compound	case	theory	remark	⁴³Ca Fermi contact coupling [MHz]	anisotropic ⁴³Ca hyperfine constant b (A∥ = a + 2b) [MHz]
AlN	Ca atom occupying an Al lattice site, charge +1, spin 1, about Cs symmetry, nucleus: Ca with 5 N at 2.16 to 2.85 Å, part of the defect, 2.23 Å from the atom with the most spin	PBEsol on HSE06 geometries	the isotropic part lacks core polarization	5.32	3.44